Simulation summary

* β-Ga2O3 (C2/m), Mg on Ga's site next to Zn on Ga's site, charge 0, spin 1, on the Ga site with 4 O at a mean 1.84 Å and the Ga site with 6 O at a mean 2.00 Å, about C1 symmetry, nucleus: Mg with 6 O at 2.01 to 2.13 Å, part of the defect, 2.07 Å from the atom with the most spin: hybrid DFT (HSE06) (remark: the ground state is unsure; the isotropic part lacks core polarization) ²⁵Mg Fermi contact term a_iso 1.10 MHz, ²⁵Mg axial hyperfine parameter b (A∥ = a + 2b) -0.14 MHz